Simulation summary

When Ni<sub>4</sub>PdAlP (P4/mmm) is calculated with r²SCAN, the maximum ρλ over the transport axes is 33.8 ×10⁻¹⁶ Ω m².
We ran r2SCAN+rVV10 on PtCs2Cl3F (Amm2, No. 38) and found that its electron density-of-states effective mass is 2.1 m_e, its effective density of states at the conduction band edge at 300 K is 7.8e+19 per cm³, its ΔE to next CB is 2.52 eV, its effective mass of holes is 16 m_e, its valence-band density-of-states effective mass is 13 m_e and its N<sub>v</sub> at 300 K is 1.1e+21 per cm³.
We ran r²SCAN on BaSr<sub>2</sub>Ca<sub>6</sub> (P4<sub>2</sub>/mnm) and found that its electronic DOS at the Fermi energy is 1.31 per eV per atom.
When Au<sub>2</sub>TiTe<sub>3</sub> (C2/m) is calculated with r2SCAN+rVV10, the average Bader charge of Au is -0.34 e, the average Bader charge of Ti is 1.51 e and the average Bader charge of Te is -0.28 e.